Computed values

Compound; System; Functional; Minimum Mg–W separation [angstrom]; q_Bader(Mg solute) [e]; Increase in normal expansion over the pure, solute-free grain boundary [angstrom]
Mg at the Σ = 5 (310)[001] symmetric tilt grain boundary in bcc W; occupying W lattice sites, 1.26 solutes per nm²; DFT (r2SCAN); 2.61; 1.56; 0.01